Computed values

According to rev-vdW-DF2//r²SCAN+rVV10, the reaction O(surface) + F2(g) → 2 F(surface) + 1/2 O2(g) on SrO-terminated tetragonal SrTiO3 (001), bare before modification, with 7.4 O/nm² substituted by 2 F each (1.21 nm² cell) (remark: not checked against measurements; a rebuilt layer, which a real surface needn't reach) has a mean reaction energy between zero coverage and this coverage of -5.30 eV.
According to rev-vdW-DF2//r²SCAN+rVV10, the reaction HCl(g) → HCl(surface, split or whole) on GaN(0001) with 75% of the surface Ga atoms terminated by OH and 25% by H2O, after adsorption of 1.9 HCl/nm² (1.05 nm² cell) (remark: not checked against measurements; a rebuilt layer, which a real surface needn't reach; the polar slab has an unscreened field; the starting surface has a lower form) has a mean reaction energy between zero coverage and this coverage of -1.67 eV and a mean differential reaction energy over the coverage step from 1.0 per nm² to this coverage of -1.82 eV.
At the HSE06//r²SCAN+rVV10 level, the reaction O(surface) + 1/2 S2(g) → S(surface) + 1/2 O2(g) on initially bare rutile GeO2(110), after replacing 2.8 O per nm² by S (1.07 nm² cell) (remark: not checked against measurements; sensitive to the slab's thickness) shows a mean reaction energy between zero coverage and this coverage of 1.78 eV.
According to (RPA+rSE)@PBEsol//r²SCAN+rVV10, the reaction HF(g) → HF(surface, split or whole) on rearranged form of bare monoclinic ZrO2(001), after adsorbing 11.2 HF per nm² (1.07 nm² cell) (remark: not checked against measurements; a rebuilt layer, which a real surface needn't reach; rSE may overbind here) has a mean reaction energy between zero coverage and this coverage of -1.78 eV.